Compound & System & Functional & Remark & Result \\
\hline
hydroxylated anatase TiO2(001) with 4.7 terminal OH/nm² & reaction O-H* + MgCp2 → O-Mg(C5H5)* + CpH (first ligand exchange), A = 1.28 nm² per surface cell & r2SCAN+rVV10 & - & zero-point correction to the reaction energy (from the separated reactants to the separated products) -0.04 eV \\
(110)-oriented silicon in which every top surface atom carries one H atom & etch step (*Si)(*SiH)2Si• + XeF2(g) → (*Si)(*SiH)2SiF + XeF(g) (the dangling bond taking F from XeF2), simulation cell of 1.25 nm² & r2SCAN+rVV10 & other bonds change too & zero-point correction to the reaction energy (from the separated reactants to the separated products) 0.00 eV \\
a-Si3N4 surface at coverages of 4.3 nm⁻² for NH2 and 4.3 nm⁻² for NH & etch step (*N)2(*NH)Si(OH) + H2O(g) → (*N)(*NH)Si(OH)2 + *NH (H2O breaking the Si-N back bond (to *N)), 1.16 nm² slab cell, reaction at the Si with starting bonds of 1.64 Å to O and 1.71, 1.79 and 1.86 Å to N, of which the 1.86 Å one is cleaved & r2SCAN+rVV10 & its edge-sharing tetrahedra may be unusually reactive; one patch of a glass that a learned potential made; one site of one small amorphous model; the surface is metastable, as it has a lower form & zero-point correction to the reaction energy (from the separated reactants to the product) 0.13 eV \\
otherwise hydrogen-covered silicon (110) surface & reaction F* + H* → HF(g) (recombinative desorption) at two top atoms that face each other across a trough (Si-F and Ge-H), A = 1.25 nm² per surface cell & r2SCAN+rVV10 & - & zero-point correction to the reaction energy (to the separated products) -0.03 eV \\